DFT results

A Ga atom (bonded to 5 O; 3.66 Å from the defect) at an O vacancy (charge 0; the missing O was bonded to 1 In and 3 Zn; nearest metals In at 1.4 Å, Zn at 1.7 Å, Zn at 2.1 Å, Zn at 2.4 Å and Ga at 3.7 Å) in non-crystalline InGaZnO<sub>4</sub> formed by cooling at 270 kelvin per picosecond was studied in LAK on r²SCAN geometries (remark: such values missed their lab check; a learned potential made the glass; the sign means little, as η is near 1), where its quadrupole coupling C_Q of ⁷¹Ga equals 15.3 MHz.

Ge-site Co (CoGe) in tetragonal GeSi<sub>3</sub> (P-4m2, No. 115) (an ordered alloy) was studied in r²SCAN (remark: this charge state isn't settled; may be far off, from a poor partition), where its Bader charge of the Co atom (defect charge -1) equals -0.45 e.

Within r²SCAN+rVV10//rev-vdW-DF2, the reaction AlH(N(CH3)2)2* → Al(N(CH3)2)2* + H* on Al/Co-terminated CoAl(110) (remark: this method puts whole depositions too far uphill; the slab's lower magnetic state isn't used) is found to have a reaction energy (each species adsorbed separately) of 0.11 eV.

An H atom (neighbours In at 1.90 Å (which has 5 O), In at 1.97 Å (4 O); nearest O at 2.40 and 2.53 Å) at interstitial H (charge -1; as H on metal; nearest metals In at 1.9 Å, In at 2.0 Å, In at 3.2 Å, In at 3.4 Å and In at 3.5 Å) in amorphous In-Ga mixed oxide with a molar In-to-Ga ratio of 3:1 was studied in r²SCAN (remark: such values missed their lab check, which had only other elements; a learned potential made the glass; usually not the lowest form at this charge; the sign means little, as η is near 1), where its quadrupole coupling C_Q of ²H equals 0.032 MHz and its field-gradient asymmetry η equals 0.94.

Within r²SCAN, the Σ43 (335)[1-10] symmetric tilt grain boundary in CsCl-type IrAl is found to have a radius of the largest interstitial hole, to the nearest nucleus of 2.19 Å.

Within transition-state theory with Eckart tunneling on PW6B95-D3(BJ)//ωB97X-D3(BJ), the gas-phase oxidative addition RhCp + CH3OH → RhH(CH3O)Cp (remark: the same calculation in ωB97M-V missed its lab check on rates; needs a change of spin, so may be far slower; may be far slower at low pressure) is found to have a log10 of the rate constant in cm³ molecule⁻¹ s⁻¹ (100 °C, singlet path, high-pressure limit) of -16.3, a log10 of the rate constant in cm³ molecule⁻¹ s⁻¹ (200 °C, singlet path, high-pressure limit) of -16.0, a log10 of the rate constant in cm³ molecule⁻¹ s⁻¹ (300 °C, singlet path, high-pressure limit) of -15.8 and a log10 of the rate constant in cm³ molecule⁻¹ s⁻¹ (400 °C, singlet path, high-pressure limit) of -15.6.

substitutional As at the Si site 5.0 Å below the Si/Ti-terminated TiSi(210) surface (axes b < c < a) was studied in r²SCAN+rVV10 on rescaled rev-vdW-DF2 geometries (remark: the same calculation in rev-vdW-DF2 missed its lab check on pure metals), where its substitution energy (As taken from gaseous AsH3 minus 3/2 H2, Si returned to solid Si) equals -0.43 eV.

Within TASK on r²SCAN geometries, GaN (P63mc) with S on 2.08% of the N sites (9.2×10²⁰ cm⁻³) (periodic array of neutral dopants, at the undoped r2SCAN lattice, no spin-orbit coupling) (remark: not checked against measurements) is found to have a Fermi level above the conduction band edge of 1.141 eV.

the splitting of the Si–O bond of Si(OH)<sub>3</sub>-OB(OH)<sub>2</sub> (a molecular model of borosilicate glass) on reaction with HF in water (3 further explicit waters, etchant at 1 mol/L, associative path) was studied in B3LYP-D4/C-PCM (remark: this method missed its lab check), where its Gibbs energy rise at 25 °C (between the two points that set ωB97M-V's barrier) equals 56.0 kJ/mol.

the aqueous cleavage of the Si-H bond of Si(SiH3)2F-H (a cluster model of silicon) by OH⁻ (3 further explicit waters, etchant at 1 mol/L, associative path) was studied in ωB97M-V/C-PCM//B3LYP-D4 (remark: this method missed its lab check; the change with temperature is unreliable), where its log10 of the Eyring rate per bond in s⁻¹ (80 °C, 1 mol/L of etchant) equals 5.5.

SeEt2 adsorbed on hydroxylated α-Al2O3(0001), with 15.3 bridging OH per nm² (coverage 0.73 per nm², intact) was studied in rev-vdW-DF2//r²SCAN+rVV10 (remark: not checked against measurements), where its adsorption energy (negative if bound) equals -0.63 eV.

the gas-phase reaction SiCl4(NHMe2) → SiCl4 + HNMe2 was studied in ωB97M-V//PBE0-D3(BJ) (remark: not checked against measurements), where its bond dissociation enthalpy at 298 K equals 19.8 kJ/mol, its Gibbs energy of reaction at 298 K and 1 bar equals -29 kJ/mol, its Gibbs energy of reaction at 500 K and 1 bar equals -64 kJ/mol and its Gibbs energy of reaction at 700 K and 1 bar equals -98 kJ/mol.

the gas-phase dissociation SnH3(tBu)⁻ → SnH2(tBu) + H⁻ was studied in ωB97M-V//ωB97X-D3(BJ) (remark: not checked against measurements; the ion is at best metastable), where its dissociation energy at 0 K equals 2.01 eV.

Within HSE06 (partly with r²SCAN force constants) + T-matrix and Boltzmann transport, Sc on a lattice site (ScC) in cubic carbon (Fd-3m, No. 227) (charge +1, no free-carrier scattering, 1e20 defects/cm³) (remark: the same calculation in r2SCAN missed its lab check on dopants that give free carriers; rough, as its electronic state depends on the k-points) is found to have a lattice thermal conductivity at 300 K (free paths limited by boundaries to 20 nm) of 59.4 W/(m K), a lattice thermal conductivity at 300 K (free paths limited by boundaries to 100 nm) of 147 W/(m K) and a lattice thermal conductivity at 300 K (free paths limited by boundaries to 1000 nm) of 264 W/(m K).

Within HSE06-D3//r²SCAN+rVV10, SiMe3Cl adsorbed on a free monolayer of h-BN (coverage 0.74 per nm², intact) (remark: not checked against measurements) is found to have an adsorption energy (negative if bound) of -0.41 eV.

Vacancy-assisted Ag migration in trigonal niobium subnitride (P-31m, No. 162) (on Nb's site, paired with a vacancy of Nb) was studied in optB86b-vdW on r²SCAN geometries (remark: not checked against measurements), where its solute-vacancy binding energy (positive if they attract) equals 0.35 eV.

the gas-phase ion-pair dissociation e⁻ + YCl<sub>2</sub>(SH) → YCl(SH)⁺ + Cl⁻ + e⁻ was studied in B2GP-PLYP-D3(BJ)//ωB97X-D3(BJ) (remark: not checked against measurements), where its thermochemical threshold energy at 0 K equals 8.17 eV.

the gas-phase reaction Zr(N(CH3)2)3Cp → Zr(N(CH3)2)3 + Cp was studied in RPBE//PBE0-D3(BJ) (remark: not checked against measurements), where its reaction enthalpy at 298 K equals 306.1 kJ/mol.

The reaction H* + H* → H2(g) (recombinative desorption) at two bonded surface atoms (Ga-H and N-H) on otherwise clean Al<sub>0.25</sub>Ga<sub>0.75</sub>N(10-10) surface (1.29 nm² cell) was studied in RPBE//r²SCAN+rVV10 (remark: r2SCAN+rVV10 missed its lab check on barriers; one random arrangement of the alloy), where its activation barrier equals 2.42 eV and its reverse barrier (from the adsorbed products) equals 0.77 eV.

Within rev-vdW-DF2, δ-Al<sub>3</sub>Pd<sub>2</sub> (remark: not checked against measurements; counts from a falsely ferromagnetic state of an element) is found to have a harmonic free energy of formation at 200 °C of -0.760 eV/atom, a harmonic free energy of formation at 300 °C of -0.758 eV/atom and a harmonic free energy of formation at 400 °C of -0.755 eV/atom.

Within RPBE//PBE0-D3(BJ), the gas-phase reaction Cu4Cl4 → 4 CuCl (remark: not checked against measurements) is found to have a dissociation enthalpy at 298 K of 643.9 kJ/mol.

Within RPBE//rev-vdW-DF2, the conversion of adsorbed CH<sub>2</sub>C(O)CHCC(C)CC and adsorbed oxygen into adsorbed CHC(O)CHCC(C)CC and adsorbed OH on Ru(10-11) is found to have an activation barrier from the separately adsorbed reactants of 1.19 eV.

Cu-site Ga (GaCu) in tetragonal copper dialuminide (I4/mcm, No. 140) was studied in PBEsol + defect scattering theory (remark: not checked against measurements), where its residual resistivity in the dilute limit (averaged over directions) equals 1.01 μΩ cm per at.%.

Within rev-vdW-DF2, a stack of α-In2Se3-type Ga2Se3 (fourfold side up), α-In2Se3-type Ga2Se3 (fourfold side down) and α-In2Se3-type Ga2Se3 (fourfold side down) (bottom to top) in AcBbA BaAcB AbBcA stacking (sites lettered from the bottom, anions in capitals) (remark: not checked against measurements; rough, as the gap is nearly or fully closed) is found to have a spacing between the facing atomic planes of layers 1 and 2 (from the bottom) of 3.253 Å and a spacing between the facing atomic planes of layers 2 and 3 (from the bottom) of 3.161 Å.

Within r²SCAN, an O atom (bonded to 2 In and 1 Zn; 2.36 Å from the defect) at interstitial H (charge +1; as a hydroxyl; nearest metals In at 2.3 Å, Zn at 2.5 Å, In at 2.6 Å, Zn at 3.0 Å and In at 3.1 Å) in In-Ga-Zn oxide (amorphous, 2:1:3 metal atomic ratio) (remark: not checked against measurements; a learned potential made the glass; without the cell's charged background, about 0.2 eV higher per unit of positive charge; with the core hole its sign may differ) is found to have an initial-state O 1s binding-energy shift (relative to its element's mean in the defect-free film) of -0.66 eV and an initial-state O 1s binding-energy shift (relative to the same atom without the defect) of 0.02 eV.

Within CCSD(T)//ωB97X-D3(BJ), the gas-phase dissociative electron attachment e⁻ + V(SiH3)Cl3 → V(SiH3)Cl2⁻ + Cl (remark: not checked against measurements; some of this molecule's thresholds have a large triples correction) is found to have a thermochemical threshold energy at 0 K of 0.93 eV.

monoclinic (P21/c) Hf<sub>0.5</sub>Zr<sub>0.5</sub>O<sub>2</sub> with Gd on 6.25% and Ga on 6.25% of cation sites and compensating vacancies on 3.12% of O sites (stress-free, one quasi-random Hf14Zr14Gd2Ga2O62 cell) was studied in r²SCAN (remark: not checked against measurements), where its energy relative to the polar Pca21 phase equals -36.2 meV per formula unit.

Within r²SCAN+rVV10, the reaction Si-O + H2O → Si-OH + H-O of one molecule with one Si-O bond in a-MgSiO<sub>3</sub> (at one 1.55 Å bond picked for a low transition state, with the attacked Si bonded to 4 O, and the leaving O to 1 Si and 1 Mg at an angle of 151° to the bond) (remark: this method missed its lab check on reaction energies; a learned potential made the glass; other bonds change too; the search is unsure in glasses with a metal; the attacked bond doesn't fully break) is found to have a reaction energy (from the free gas and the empty glass, negative if favourable) of -0.40 eV.

Within HSE06-D3(BJ)//r²SCAN+rVV10 with a ωB97M-V cluster correction, the etch step (*O)3HfF + HCl(g) → (*O)2HfClF···*OH (HCl adding across the Hf-O back bond; Hf in place of the reacting Si atom) on OH-terminated SiO<sub>2</sub>(101) (α-cristobalite, single silanols, 4.9 OH nm⁻²) (1.63 nm² cell) (remark: not checked against measurements; a lower adsorbed state, with the proton already passed, may exist) is found to have an adsorption energy before reaction (negative if bound) of -0.49 eV.

Within HSE06 on r²SCAN geometries, a Zn atom (bonded to 4 O; 3.40 Å from the defect) at interstitial H (charge -1; as H on metal; nearest metals Zn at 1.7 Å, In at 1.8 Å, Zn at 2.7 Å, Zn at 2.8 Å and Zn at 2.8 Å) in amorphous In-Zn mixed oxide with a molar In-to-Zn ratio of 1:1 (remark: such values missed their lab check; a learned potential made the glass; usually not the lowest form at this charge) is found to have a quadrupole coupling C_Q of ⁶⁷Zn of 20.1 MHz.

F on O's site in amorphous In-Ga-Zn oxide (In:Ga:Zn = 5:1:6) (mean over sites, Fermi level at the conduction band minimum, against ½F2 and ½O2) was studied in r²SCAN (remark: a learned potential made the glass; not checked against measurements; some sites trap no further electrons; some of its traps are shallow in r2SCAN, and may ionise in a larger cell), where its formation energy (charge -1) equals 0.67 eV.

Within ωB97M-V/C-PCM//B3LYP-D4, the breaking of the Si-C bond in a cluster model of SiCN, Si(NH<sub>2</sub>)<sub>3</sub>-CH<sub>2</sub>SiH<sub>3</sub>, on reaction with HF<sub>2</sub>⁻ in the aqueous phase (3 further explicit waters, etchant at 1 mol/L, associative path) (remark: this method missed its lab check) is found to have a Gibbs energy of the reactant complex relative to the separated reactants (25 °C) of 33.7 kJ/mol, a Gibbs energy of the first transition state relative to the separated reactants (Si-F forms, 25 °C) of 49.4 kJ/mol, a Gibbs energy of the first intermediate relative to the separated reactants (adduct, 25 °C) of -3.8 kJ/mol, a Gibbs energy of the second transition state relative to the separated reactants (Si-O forms and H transfer, 25 °C) of 89.7 kJ/mol, a Gibbs energy of the second intermediate relative to the separated reactants (adduct, 25 °C) of 8.3 kJ/mol and a Gibbs energy of the third transition state relative to the separated reactants (Si-C breaks and H transfer, 25 °C) of 110.6 kJ/mol.